We ran r2SCAN on the Ni-Ag compound NiAg8 (space group I4/mmm, tetragonal) (shear strain of +2.25% between the [001] and [100] directions) and found that its energy relative to the unstrained cell is 1.456 meV/atom and its shear stress is 1.218 GPa.
When Cr5B3 (space group I4/mcm) (+0.75% biaxial strain in the (001) plane) is calculated with PET-MAD-S 1.6 (machine-learned potential), the energy relative to the unstrained cell is 1.607 meV/atom and the mean in-plane stress, positive in tension is 3.768 GPa.
We ran r²SCAN+D3(BJ) on Zr2SnSSe5 (space group Cm, monoclinic) (ε_biax = +0.8% in the (001) plane) and found that its energy relative to the unstrained cell is 1.231 meV/atom and its mean in-plane stress, positive in tension is 0.999 GPa.
We ran PBEsol on lonsdaleite germanium (ε_biax = +1.5% in the (11-20) plane) and found that its energy relative to the unstrained cell is 4.709 meV/atom and its mean in-plane stress, positive in tension is 2.326 GPa.
We ran SevenNet-0 (machine-learned potential) on CoPt4Ni3Si4 (cobalt platinum nickel silicide) (space group Pm, monoclinic) (ε_biax = +1.5% in the (001) plane) and found that its energy relative to the unstrained cell is 3.364 meV/atom and its mean in-plane stress, positive in tension is 2.837 GPa.
When Li2Si3O7 (lithium trisilicate) (space group Pbcm, orthorhombic) (under uniaxial strain of -0.8% in the [100] direction) is calculated with r²SCAN+rVV10, the energy relative to the unstrained cell is 0.210 meV/atom and the uniaxial stress, positive in tension is -0.699 GPa.
When the Co-Pt compound Co3Pt (space group I4/mmm, tetragonal) (under uniaxial strain of -3% in the [001] direction) is calculated with MACE-MPA-0 (machine-learned potential), the energy relative to the unstrained cell is 8.029 meV/atom and the uniaxial stress, positive in tension is -6.688 GPa.
We ran WC on a sheet of WS2 (+0.5% biaxial strain in its plane) and found that its energy relative to the unstrained cell is 0.797 meV/atom and its mean in-plane stress, positive in tension is 0.863 N/m.